## trigonal potassium hexafluorogermanate, Tb at the K position, growth conditions giving the lowest defect formation energy
r2SCAN with HSE06 band edges results
E_f(q = +2, E_F = E_VBM): -7.81 eV
E_f(q = 0, E_F = E_VBM): 3.57 eV

## Ge₃O₄ (P4₂/mbc, No. 135), H interstitial, growth conditions giving the lowest defect formation energy
r2SCAN with HSE06 band edges results
E_f(q = +1, E_F = E_VBM): -0.11 eV
E_f(q = 0, E_F = E_VBM): 2.23 eV
E_f(q = -1, E_F = E_VBM): 3.74 eV